{"formula": "Zr8C3N4", "sg": "R-3m", "xc": "DFT-r2SCAN", "net spin moment [μ_B/atom]": 0.00}
{"formula": "Sc2TcSi2", "sg": "C2/m", "xc": "DFT-r2SCAN", "net spin moment [μ_B/atom]": 0.00}
{"formula": "Tl4SiS4", "sg": "Cc", "xc": "r2SCAN+rVV10", "net spin moment [μ_B/atom]": 0.00}
{"formula": "LiFeSi2O6", "sg": "C2/c", "xc": "r2SCAN+U", "net spin moment [μ_B/atom]": 0.00}